orthorhombic GeS (Pnma) / r2SCAN / mean electron mass 0.29 electron masses
Mg2Mn2S3Se (Cm), +2% uniaxial strain along [001] / PBEsol / mean electron mass 1.39 electron masses
rhombohedral Ag₃NbSeTe₃ (R3m) / MGGAC / mean electron mass 1.15 electron masses
tetragonal HfO₂ (P4₂/nmc), uniaxial strain ∥ [110]: -1.6% / r2SCAN / mean electron mass 0.91 electron masses